First-principles data

YSc2N3 (P-3m1, No. 164), evaluated at temperature T = 300 K
functional: r2SCAN meta-GGA
frequency below which heat is carried in 100 nm grains (50%): 167 cm-1
frequency below which heat is carried in 100 nm grains (90%): 380 cm-1

Ba2SrCaTe4 (P2/m, No. 10), evaluated at temperature T = 600 K
functional: r²SCAN+rVV10
frequency below which heat is carried in 100 nm grains (50%): 48 cm-1
frequency below which heat is carried in 100 nm grains (90%): 87 cm-1

HfSnO4 (I41md, No. 109), evaluated at temperature T = 600 K
functional: r2SCAN meta-GGA
frequency below which heat is carried in 100 nm grains (50%): 105 cm-1
frequency below which heat is carried in 100 nm grains (90%): 266 cm-1

La3SbN2 (Pmmn, No. 59), evaluated at temperature T = 600 K
functional: r2SCAN meta-GGA
frequency below which heat is carried in 100 nm grains (50%): 65 cm-1
frequency below which heat is carried in 100 nm grains (90%): 275 cm-1

potassium electro-sodalite (K4Al3Si3O12), evaluated at temperature T = 600 K
functional: r2SCAN meta-GGA
frequency below which heat is carried in 100 nm grains (50%): 65 cm-1
frequency below which heat is carried in 100 nm grains (90%): 486 cm-1

CsFeMo2O8 (P-3, No. 147), evaluated at temperature T = 300 K
functional: r²SCAN+U
frequency below which heat is carried in 100 nm grains (50%): 69 cm-1
frequency below which heat is carried in 100 nm grains (90%): 325 cm-1

LuAlO3 (Pnma, No. 62), evaluated at temperature T = 600 K
functional: r2SCAN meta-GGA
frequency below which heat is carried in 100 nm grains (50%): 84 cm-1
frequency below which heat is carried in 100 nm grains (90%): 457 cm-1

Cr3C2 (Pnma, No. 62), evaluated at temperature T = 300 K
functional: r2SCAN meta-GGA
frequency below which heat is carried in 100 nm grains (50%): 154 cm-1
frequency below which heat is carried in 100 nm grains (90%): 272 cm-1

LaFeTeO6 (P-31c, No. 163), evaluated at temperature T = 600 K
functional: r²SCAN+U
frequency below which heat is carried in 100 nm grains (50%): 74 cm-1
frequency below which heat is carried in 100 nm grains (90%): 289 cm-1

Sr3IrO6 (R-3), at 300 K
functional: r2SCAN meta-GGA
frequency below which heat is carried in 100 nm grains (50%): 56 cm-1
frequency below which heat is carried in 100 nm grains (90%): 142 cm-1

Ce3CuGeS7 (P63, No. 173), evaluated at temperature T = 600 K
functional: r2SCAN meta-GGA
frequency below which heat is carried in 100 nm grains (50%): 42 cm-1
frequency below which heat is carried in 100 nm grains (90%): 93 cm-1

BSe (R-3m, No. 166), evaluated at temperature T = 300 K
functional: r²SCAN+rVV10
frequency below which heat is carried in 100 nm grains (50%): 139 cm-1
frequency below which heat is carried in 100 nm grains (90%): 212 cm-1

BiGeSbO6 (P-31c), at 600 K
functional: r2SCAN meta-GGA
frequency below which heat is carried in 100 nm grains (50%): 91 cm-1
frequency below which heat is carried in 100 nm grains (90%): 441 cm-1

Sr3In2P4 (Pnnm, No. 58), evaluated at temperature T = 600 K
functional: r²SCAN+rVV10
frequency below which heat is carried in 100 nm grains (50%): 51 cm-1
frequency below which heat is carried in 100 nm grains (90%): 128 cm-1

CsVN2 (Fd-3m, No. 227), evaluated at temperature T = 600 K
functional: r2SCAN meta-GGA
frequency below which heat is carried in 100 nm grains (50%): 219 cm-1
frequency below which heat is carried in 100 nm grains (90%): 459 cm-1

Ag2MnInS4 (I-4, No. 82), evaluated at temperature T = 300 K
functional: r2SCAN meta-GGA
frequency below which heat is carried in 100 nm grains (50%): 30 cm-1
frequency below which heat is carried in 100 nm grains (90%): 75 cm-1

Mg14ZnMnO16 (Pmmm, No. 47), evaluated at temperature T = 300 K
functional: r²SCAN+U
frequency below which heat is carried in 100 nm grains (50%): 171 cm-1
frequency below which heat is carried in 100 nm grains (90%): 396 cm-1

Cu6ZrWS8 (F-43m, No. 216), evaluated at temperature T = 300 K
functional: r2SCAN meta-GGA
frequency below which heat is carried in 100 nm grains (50%): 46 cm-1
frequency below which heat is carried in 100 nm grains (90%): 68 cm-1

Li6UO6 (R-3m), at 600 K
functional: r2SCAN meta-GGA
frequency below which heat is carried in 100 nm grains (50%): 78 cm-1
frequency below which heat is carried in 100 nm grains (90%): 259 cm-1

Ba4SnP4 (P42/nmc, No. 137), evaluated at temperature T = 300 K
functional: r²SCAN+rVV10
frequency below which heat is carried in 100 nm grains (50%): 35 cm-1
frequency below which heat is carried in 100 nm grains (90%): 83 cm-1

KNaTiO3 (C2/c, No. 15), evaluated at temperature T = 600 K
functional: r2SCAN meta-GGA
frequency below which heat is carried in 100 nm grains (50%): 85 cm-1
frequency below which heat is carried in 100 nm grains (90%): 513 cm-1

RbCr3S3 (P63/m), at 300 K
functional: r2SCAN meta-GGA
frequency below which heat is carried in 100 nm grains (50%): 103 cm-1
frequency below which heat is carried in 100 nm grains (90%): 197 cm-1

CrF3 (R-3c), at 300 K
functional: r²SCAN+U
frequency below which heat is carried in 100 nm grains (50%): 116 cm-1
frequency below which heat is carried in 100 nm grains (90%): 357 cm-1

CaGe2NbO7 (C2), at 300 K
functional: r2SCAN meta-GGA
frequency below which heat is carried in 100 nm grains (50%): 110 cm-1
frequency below which heat is carried in 100 nm grains (90%): 352 cm-1